Computed values

compound, symmetry, case, theory, remark, result
MoO2Br2* → MoOBr2* + O* on Mo(110) precovered with 23.2 B/nm², -, periodic surface cell of 1.12 square nanometres, optB88-vdW//rev-vdW-DF2, the same calculation in rev-vdW-DF2 missed its lab check on clean surfaces' barriers, "transition-state energy relative to the gas-phase reactant -1.75 eV; ΔΔE_TS (covered − clean, each vs. gas phase) 3.28 eV"
4H-silicon carbide, -, "As(Si), 4H structure, k site of the Si sublattice, defect charge +1", r2SCAN, -, on-site force constant of As along the softest direction 28.8 eV/Å²; on-site force constant of As along the intermediate principal axis 29.2 eV/Å²; on-site spring constant k_max of arsenic in the direction of greatest stiffness 29.2 eV/Å²
interstitial H near the interface of amorphous Al2O3 on β-Ga2O3(-201), -, "5.3 Å from interface 1 in a-Al2O3, bonded to 1 O for q = +1 and to 2 Al for q = -1", HISS, one site in one model; a metastable level in HSE06; the same calculation in HSE06 missed its lab check, thermodynamic transition level ε(0/-1) relative to the β-Ga2O3 VBM 3.16 eV
gaseous WOCl3, -, 10 Pa in N2 carrier gas at 100 Pa, unimolecular rate theory on PBE0-D3(BJ), the same calculation in ωB97M-V missed its lab check on main-group rates; a ground state's spin is unsure, "log10(k_max / s⁻¹) for total one-step unimolecular decomposition at 100 °C, with k_max an upper bound -34.3; log10(k_max / s⁻¹) for total one-step unimolecular decomposition at 200 °C, with k_max an upper bound -23.7; log10(k_max / s⁻¹) for total one-step unimolecular decomposition at 300 °C, with k_max an upper bound -17.0; log10(k_max / s⁻¹) for total one-step unimolecular decomposition at 400 °C, with k_max an upper bound -12.4"
N2 adsorbed on Ru(0001) precovered with 11.8 O per nm², -, 1.02 nm² cell, rev-vdW-DF2, this method missed its lab check on clean surfaces, "ΔE_ads (negative for stable adsorption) -0.28 eV; E_ads − E_ads(clean surface), positive if weaker 0.47 eV"
amorphous InGaZnO4 cooled from the melt at 3 K/ps, -, "O atom (bonded to 2 In, 1 Ga and 1 Zn; 3.58 Å from the defect) at interstitial H (charge -1; as a hydroxyl; nearest metals Ga at 2.2 Å, In at 2.5 Å, Zn at 2.6 Å, Ga at 2.7 Å and Ga at 2.8 Å)", LAK on r²SCAN geometries, "such values missed their lab check; a learned potential made the glass; it may ionize in a larger cell; metals trap two of the electrons, and in HSE06 such forms are almost never as stable as charge +1; includes a lasting rearrangement of the glass", ¹⁷O quadrupolar coupling constant C_Q 4.04 MHz
Zr-doped SrTiO3 perovskite (1 Zr replacing Ti per 4 f.u.), -, "commensurately strained (001) thin film on SrRuO3, film space group P1", PBEsol, not checked against measurements; functionals give different space groups; for one orientation of the dopants, elastic strain energy relative to the stress-free state 3.5 meV per formula unit; average in-plane normal stress (positive in tension) -1.3 GPa; in-plane biaxial strain (tensile positive) -1.20 %
"perovskite SrTiO3:Al,F (1 Al_Ti + 1 F_O per 8 f.u.)", -, "most stable configuration found, fully relaxed, P1 symmetry, pseudocubic a ≤ b ≤ c", r²SCAN+rVV10, "this method missed its lab check; the cell is polar, so this may be a frozen ferroelectric's response; its symmetry isn't settled; omits the quantum motion that keeps real SrTiO3 non-polar", soft-mode wavenumber along a 88 1/cm; polar soft-mode frequency ωSM along b 88 1/cm; frequency of the soft mode polarized along c 74 1/cm; a-axis soft-mode contribution normalized to the a-axis ionic dielectric constant 0.47; fractional soft-mode contribution to ε_ion along b 0.32; relative weight of the soft mode in the phonon part of the permittivity (E ∥ c) 0.12
Pt, Fm-3m, "cleavage through a sheet of Cu on Pt sites in the (111) plane, 3.72 Cu per nm² or 1 per 4 primitive cells of the plane, neutral cell, cut between atomic planes 2.27 Å apart", RPBE on rescaled r²SCAN geometries, the same calculation in r2SCAN missed its lab check, "relaxed ΔW_sep per Cu atom (bulk-to-surface E_seg, negative if embrittling) 0.34 eV; relaxed (W_sep − W_sep,pure)/W_sep,pure 7.7 %"
gallium(III) nitride, -, "Si(N), total magnetic moment 1 μB for q = 0 and 0 μB for q = -1", r2SCAN, such values missed their lab check, luminescence band width at 0 K for capture of an electron by the defect with charge 0 0.37 eV; luminescence band width at 0 K for capture of a hole by the defect with charge -1 0.35 eV
indium(III) arsenide, F-43m, "Sn replacing As at the coherent twin interface with (111) twin plane, rotation-type twin, total supercell charge -1", r2SCAN, -, "net atomic charge of Sn from Bader analysis, site nearest the fault plane -0.29 e; nearest-neighbour distance of Sn at the site closest to the fault plane 2.719 Å; net atomic charge of Sn from Bader analysis, far from the fault -0.28 e; shortest bond length of Sn in the bulk-like region away from the fault 2.718 Å"
monoclinic HfO2(001) sandwiched between Ti3AlC(001) electrodes, -, Al atom (bonded to 1 O at 1.90 Å and 7 Ti at 2.73 to 3.10 Å; in the electrode's outer plane) in a stack, LAK ΔSCF on r²SCAN geometries, atoms' shifts narrowly missed their lab check; one small model of the interface; the stack's own moments are left out, "Al 2p CEBE (zero at EF, scale calibrated to one measured line) 72.80 eV"
ditantalum nitride, P-31m, "O(i) diffusion, highest saddle point along the three-dimensional migration path, O adjacent to 4 Ta and 3 N", r2SCAN, -, lower O vibrational frequency ħω normal to the jump path in a rigid host lattice 83 meV; higher vibrational energy ħω of O perpendicular to the migration path (host atoms fixed) 89 meV
dried a-SiO2 substrate with strained Si exposed at the surface and free OH at 1.4 groups/nm², -, "reaction O-H* + SiMe3(NMe2) → O-SiMe3* + HNMe2 (SiMe3(NMe2) = (dimethylamino)trimethylsilane), 1.45 nm² periodic slab model", rev-vdW-DF2//r²SCAN+rVV10, r2SCAN+rVV10 missed its lab check on barriers; one patch of a glass that a learned potential made; the slab has a lower form, surface reaction barrier starting from the adsorbed state 1.29 eV; saddle-point energy relative to the isolated reactants -0.42 eV
alpha-aluminium oxide, R-3c, "v(O)-v(O) pair, charge +1, spin 1/2, about Ci symmetry, nucleus: Al with 4 O at 1.85 to 1.97 Å, 3.27 Å from the atom with the most spin, mean of 2 alike", HSE06, the isotropic part lacks core polarization, ²⁷Al isotropic hyperfine coupling constant -94.2 MHz; axial hyperfine coupling constant b of ²⁷Al with A∥ = a + 2b 10.7 MHz
layered hexagonal polymorph of AlN (kept unbuckled) with scandium on 25% of all metal sites and every other basal plane left dopant-free, -, "no applied stress or strain, modeled with an Al36Sc12N48 cell", LDA, -, lattice parameter a 3.380 Å; c 4.204 Å
aqueous-phase reaction of HF2⁻ with GeH2(OH)-GeH3 (Ge cluster model) that breaks the Ge-Ge bond, -, "reactants plus 3 explicit H2O, etchant conc. 1 M, direct non-adduct route", r²SCAN-D4/SMD//B3LYP-D4, this method missed its lab check; the vibrations don't confirm a saddle, "free energy of TS1 (forming Ge-F, breaking Ge-Ge) relative to isolated reactants at 25 °C 119.2 kJ/mol"
"fluorinated monoclinic ZrO2(001), with 7.5 bridging F per nm²", -, "recoil ejection of O from the surface, oxygen at a depth of 0.22 Å from the slab's highest atom, attached through 2 O–Zr bonds, recoiling perpendicularly outward, 0 K, 1.07 nm² cell", PBEsol on r²SCAN geometries, not checked against measurements, energy cost of removing a neutral oxygen atom with all atomic positions fixed 9.79 eV
Mo(C6H6)2* on Si-terminated t-MoSi2(112), -, -, r²SCAN+rVV10//rev-vdW-DF2, the same calculation in rev-vdW-DF2 missed its lab check on binding energies, Gibbs adsorption energy within the harmonic approximation at 200 °C and 10 Pa 0.20 eV; Gibbs adsorption energy within the harmonic approximation at 300 °C and 10 Pa 0.46 eV; Gibbs adsorption energy within the harmonic approximation at 400 °C and 10 Pa 0.72 eV
"amorphous multicomponent oxide with In, Ga and Zn cations in a mole ratio of 5:1:3", -, "In atom (neighbours O at 2.04, 2.11, 2.22 and 2.23 Å; H at 1.84 Å; nearest metal In at 3.14 Å; 1.84 Å from the defect) at an O vacancy holding one H (charge -1; as H on metal; the missing O was bonded to 2 In, 1 Ga and 1 Zn; nearest metals In at 1.8 Å, In at 1.9 Å, In at 2.7 Å, In at 3.3 Å and Ga at 3.6 Å)", LAK on r²SCAN geometries, "such values missed their lab check, which had only other elements; a learned potential made the glass; it may ionize in a larger cell; metals trap two of the electrons, and in HSE06 such forms are almost never as stable as charge +1", nuclear quadrupole interaction constant C_Q(¹¹⁵In) 273 MHz; quadrupolar asymmetry parameter ηQ 0.57
monoclinic β-Ga2O3 (C2/m) with 4.17% of the Ga atoms replaced by Ce (1.6×10²¹ cm⁻³), -, "charge-neutral periodic doping, site bonded to 6 oxygen atoms, cell fixed to the undoped r2SCAN lattice, dopant site symmetry m, no spin-orbit interaction", LAK on r²SCAN geometries, "not checked against measurements; dopant states pin the Fermi level, so the carrier count is an estimate", Fermi energy EF above the conduction-band minimum (CBM) 0.350 eV
"HNEtMe adsorbed on fluorinated monoclinic HfO2(-111), with 18.3 F per nm²", -, "coverage 0.76 per nm², intact", rev-vdW-DF2//r²SCAN+rVV10, "not checked against measurements; the surface is metastable, as it has a lower form; a bond of the surface opens", binding energy to the surface (negative if bound) -1.41 eV
elementary step CH3C(CH)OH* + * → CH3C(CH)O* + H* on Ir(111), -, -, harmonic transition-state theory on rev-vdW-DF2, this method missed its lab check on barriers, "decadic logarithm of the forward rate coefficient in s⁻¹ at 200 °C 10.5; decadic logarithm of the forward rate coefficient in s⁻¹ at 300 °C 11.2; decadic logarithm of the forward rate coefficient in s⁻¹ at 400 °C 11.6; log10 of the reverse rate coefficient in s⁻¹ per surface site at 300 °C, for unit coverages of the reacting species 5.0"
gaseous TaH2F3, -, name: trifluorodihydridotantalum, ωB97M-V without VV10//ωB97X-D3(BJ), not checked against measurements, mean static electronic polarizability volume α′ 6.46 Å3